Computed values

formula	symmetry	case	method	remark	result
hcp Al	P63/mmc	-	vdW-DF2	without LO-TO splitting	top optical phonon 271 cm-1
Mg3HgSSe3	Amm2	-	HSE	-	density 4.303 g/cm³; mean distance to the nearest neighbour 2.528 Å; lattice constant a 4.216 Å; lattice constant b 8.389 Å; lattice constant c 11.84 Å; mean distance from Mg to its 4 nearest neighbours 2.553 Å
CoIr3	P4/mmm	-	GGA-PBEsol	-	density of states within about 0.4 eV of the Fermi level 1.289 states/eV per atom; highest zone-centre vibration of the computed cell 225.5 cm⁻¹; largest spin moment on one atom 0.974 μB
CrSi2	Fddd	(001) in-plane biaxial strain of +2%	r²SCAN	-	energy relative to the unstrained cell 9.535 meV/atom; mean in-plane stress, positive in tension 6.304 GPa
α-GeTe	-	uniaxial strain ∥ [1-100]: +1%	MACE-MPA-0 (machine-learned potential)	-	lowest optical phonon at the zone centre (negative if imaginary) 101.6 cm⁻¹
RbIrSe2	R3m	fixed KIrSe2 cell	r²SCAN	-	computed smallest direct gap 1.413 eV
YSbO4	I41/amd	-	GGA-PBEsol	-	volume 14.5 Å³/atom
IrTaO4	I41md	-	r²SCAN	-	energy of formation -2.06 eV/atom
Ti3TaAl2N2	P3m1	-	r2SCAN+SOC	-	volume 13.2 Å³/atom
WNbMo3	R3m	-	rev-vdW-DF2	doubtful: it includes the strain energy of another functional's geometry	energy of formation -0.08 eV/atom
HfVSn	I4/mmm	-	GGA-PBEsol	-	computed band gap 0.00 eV
YCd2SbO6	R3	-	r2SCAN+rVV10	-	computed smallest direct gap 2.513 eV